Simulation summary

Task: estimate the DFT-PBEsol result for 6H-Ba4Ta2O9 (P63/m, #176).
Answer: calculated smallest direct gap 4.118 eV

Task: estimate the DFT-PBEsol result for Ca2AuCu4As3 (P-4m2, #115).
Answer: volume 17.4 Å³ per atom

Task: estimate the DFT (LDA) result for YPdAl5 (P4/mmm) (-0.5% uniaxial strain along [100]).
Answer: density of states within about 0.2 eV of the Fermi level 0.320 states/eV per atom

Task: estimate the DFT-r2SCAN result for MnNiGe (P63/mmc, #194) (↑↑↓↓ spin order) (remark: doubtful).
Answer: energy relative to the parallel start -6.778 meV per Mn atom

Task: estimate the SCAN result for YLuLa2O6 (P-3m1, #164).
Answer: electron effective mass 0.51 electron masses

Task: estimate the DFT-PBEsol result for LaMn2GeSi (I4mm, #107) ((001) plane strained biaxially by +0.5%).
Answer: density of states within about 0.2 eV of the Fermi level 0.636 states/eV per atom, spin polarisation near the Fermi level -13.56 %, largest spin moment on one atom 1.904 μB, magnetocrystalline anisotropy (positive for an easy axis) 0.380 meV/atom, magnetocrystalline anisotropy per volume (positive for an easy axis) 3.573 MJ/m³ and orbital moment of the most magnetic element 0.028 μB

Q: What does DFT-PBEsol give for Ca2LaInSi (I4mm)?
A: The formation energy is -0.37 eV per atom.

Q: What does DFT-PBEsol give for K4Cd4As2BiSb (I4mm)?
A: The elastic constant C44 is 10.85 GPa, the Poisson's ratio (Hill average) is 0.266, the longitudinal speed of sound in a polycrystal is 2.940 km/s, the transverse speed of sound in a polycrystal is 1.661 km/s and the elastic Debye temperature is 178.2 K.

Task: estimate the DFT-HSE06 result for Ga2Ge2Te7 (C2/m, #12) (in the unit cell of Sc2Ge2Te7).
Answer: calculated band gap 0.00 eV

Q: What does DFT-r2SCAN give for LuCoGaO4 (Cm, #8) (at p = 3 GPa)?
A: The largest spin moment on one atom is 2.505 μB.

Q: What does DFT-HSE06 give for Al4P3Bi (I-42m)?
A: The calculated band gap is 1.38 eV.

Task: estimate the RPA@PBEsol result for MnCuCoAl (F-43m) (remark: doubtful: it includes the strain energy of another functional's geometry).
Answer: formation energy -0.20 eV per atom